{"compound": "wurtzite AlN", "system": "chromium replacing aluminum (CrAl), uncharged, 3 unpaired e⁻", "method": "PBEsol", "remark": "from a small supercell, whose images affect the defect strongly; the force constants are rough; sensitive to a small gap between the defect's levels", "stretching force constant between Cr and N (the 2 nearest N) [eV/Å²]": 8.7, "stretching force constant between Cr and N (the 3rd nearest N) [eV/Å²]": 6.5, "stretching force constant between Cr and N (the 4th nearest N) [eV/Å²]": 8.4}